First-principles data

## Hg7Se6Te (R3m), at 1.5 GPa
r²SCAN results
volume: 29.6 Å³ per atom